DFT results

crystal & space group & system & method & density of states within about 0.2 eV of the Fermi level [states/eV per atom] & energy relative to the unstrained cell [meV/atom] & mean in-plane stress, positive in tension [GPa] \\
\hline
Ni$_5$GaP & P4/mmm, no. 123 & under biaxial strain of +0.8% in the (100) plane & HSE12 & 0.086 & 1.412 & 2.342 \\
Mg$_2$Y$_6$N & Fm-3m, no. 225 & under biaxial strain of -2.4% in the (001) plane & r2SCAN meta-GGA & 0.850 & 10.02 & -2.547 \\